Calculated properties

GGA-PBEsol run on CoPd2 (001) [Immm], 4.0 Å film finished: work function φ = 4.7 eV
rev-vdW-DF2 run on Mg2AuAg, (110)-oriented film, about 9 Å thick, with Cu for the outermost Ag finished: work function φ = 4.2 eV